Computed values

Q: What does r2SCAN+U give for Ca3Mn2O7 (Cmc21)?
A: The modulus of rigidity is 87 GPa and the modulus of elasticity is 222 GPa.

Task: estimate the DFT-r2SCAN result for monoclinic SnMoO2 (C2/m).
Answer: modulus of rigidity 31.5 GPa and modulus of elasticity 86 GPa

Task: estimate the DFT-r2SCAN result for HfTaRe (P4/nmm).
Answer: modulus of rigidity 106 GPa and modulus of elasticity 268 GPa

Task: estimate the DFT-r2SCAN result for cubic Ti2NbPd (Fm-3m).
Answer: modulus of rigidity 54 GPa and modulus of elasticity 144 GPa

Q: What does r2SCAN+rVV10 give for orthorhombic CdBeS2 (Pna21)?
A: The modulus of rigidity is 34 GPa and the modulus of elasticity is 89 GPa.

Q: What does DFT-r2SCAN give for BiAsO4 (I41/a)?
A: The modulus of rigidity is 43 GPa and the modulus of elasticity is 117 GPa.

Q: What does DFT-r2SCAN give for monoclinic CsCuCoF6 (C2/c)?
A: The modulus of rigidity is 28 GPa and the modulus of elasticity is 71 GPa.

Task: estimate the DFT-r2SCAN result for Ti3GaAl2 (P4/mmm).
Answer: modulus of rigidity 80 GPa and modulus of elasticity 197 GPa

Q: What does DFT-r2SCAN give for monoclinic Sc2WC2 (C2/c)?
A: The modulus of rigidity is 113 GPa and the modulus of elasticity is 274 GPa.

Q: What does DFT-r2SCAN give for LaCuNb2O7 (P4/mmm)?
A: The modulus of rigidity is 28 GPa and the modulus of elasticity is 79 GPa.

Q: What does DFT-r2SCAN give for tetragonal Mn3Ni (I4/mmm)?
A: The modulus of rigidity is 70 GPa and the modulus of elasticity is 174 GPa.

Task: estimate the DFT-r2SCAN result for sibirskite (CaBO2(OH)).
Answer: modulus of rigidity 35 GPa and modulus of elasticity 92 GPa

Task: estimate the r2SCAN+U result for Nd2Ti2O7 (P21).
Answer: modulus of rigidity 80 GPa and modulus of elasticity 206 GPa

Q: What does r2SCAN+rVV10 give for monoclinic Cu3Ga3Te4Se2 (C2)?
A: The modulus of rigidity is 29 GPa and the modulus of elasticity is 75 GPa.

Task: estimate the DFT-r2SCAN result for CsCl-type MnRh.
Answer: modulus of rigidity 66 GPa and modulus of elasticity 175 GPa

Q: What does DFT-r2SCAN give for orthorhombic Sc6Co2Ge (Immm)?
A: The modulus of rigidity is 43 GPa and the modulus of elasticity is 111 GPa.

Q: What does DFT-PBEsol give for L21 Ni2ZrIn?
A: The modulus of rigidity is 59 GPa and the modulus of elasticity is 157 GPa.

Q: What does r2SCAN+U give for hexagonal Cs3Fe2F9 (P63/mmc)?
A: The modulus of rigidity is 12 GPa and the modulus of elasticity is 31 GPa.

Task: estimate the DFT-r2SCAN result for TaOs3 (Pm-3m).
Answer: modulus of rigidity 180 GPa and modulus of elasticity 462 GPa

Q: What does DFT-r2SCAN give for cubic Zr3TiO (Pm-3m)?
A: The modulus of rigidity is 75 GPa and the modulus of elasticity is 190 GPa.

Q: What does DFT-r2SCAN give for perovskite YRuO3?
A: The modulus of rigidity is 78 GPa and the modulus of elasticity is 208 GPa.

Task: estimate the DFT-r2SCAN result for trigonal NiPtSn2 (P-3m1).
Answer: modulus of rigidity 53 GPa and modulus of elasticity 140 GPa

Task: estimate the DFT-r2SCAN result for Li8Bi2Te (I4/mmm).
Answer: modulus of rigidity 23 GPa and modulus of elasticity 54 GPa

Q: What does r2SCAN+rVV10 give for hexagonal yttrium hydroxide (P63/m)?
A: The modulus of rigidity is 36 GPa and the modulus of elasticity is 95 GPa.

Q: What does DFT-r2SCAN give for MgTiF6 (R-3)?
A: The modulus of rigidity is 31 GPa and the modulus of elasticity is 58 GPa.

Task: estimate the r2SCAN+U result for Ba6Ni5O15 (R32).
Answer: modulus of rigidity 51 GPa and modulus of elasticity 133 GPa

Task: estimate the DFT-r2SCAN result for monoclinic K2AsS3 (C2/m).
Answer: modulus of rigidity 8 GPa and modulus of elasticity 21 GPa

Q: What does r2SCAN+U give for monoclinic Na2MnO3 (C2/m)?
A: The modulus of rigidity is 77 GPa and the modulus of elasticity is 189 GPa.

Task: estimate the DFT-r2SCAN result for cubic CsVN2 (Fd-3m).
Answer: modulus of rigidity 50 GPa and modulus of elasticity 132 GPa

Task: estimate the DFT-r2SCAN result for NbFe4Au (F-43m).
Answer: modulus of rigidity 75.7 GPa and modulus of elasticity 196 GPa

Task: estimate the DFT-r2SCAN result for hexagonal MgMn6P4 (P-6m2).
Answer: modulus of rigidity 87 GPa and modulus of elasticity 210 GPa

Q: What does DFT-r2SCAN give for cubic RbAlO2 (rubidium aluminate) (Fd-3m)?
A: The modulus of rigidity is 47 GPa and the modulus of elasticity is 122 GPa.